Computed values

At the PET-OMat-S+D3(BJ) (machine-learned potential) level, Y2SH4 [R-3m, #166] shows a V/N of 11.5 Å3/atom.
At the optB88-vdW level, SnTiSe2Te2 [P2/m, #10] shows a V/N of 29.0 Å3/atom.